First-principles data

formula; symmetry; functional; remark; computed band gap [eV]
CdPuO₆H₂; P1; r2SCAN; -; 0.8
Rb₅I₄Br; I4/mmm; r2SCAN+rVV10; -; 4.4
PtIrCa₂N; P4/mmm; HSE06; -; 0.0
Ga₁₀Si₂O₁₉; Cmc2₁; HSE06; -; 4.2
Pm₂CeCs₂Se₆; C2/m; r2SCAN+rVV10; 4f levels left out; 1.2
CsHI; Immm; HSE06; -; 5.1
NbCs₂Cl₅F; I4mm; HSE06; -; 2.0
InLa₃O₆; Cmc2₁; HSE06; -; 4.3
MoV₃B₄; Pmm2; r2SCAN; -; 0.0
Al₂Se₂BrCl; Cm; HSE06; -; 4.1
Ba₃Si₂P₄; C2/c; HSE06; -; 1.2
Ca₂NBr; R-3m; HSE06; -; 3.5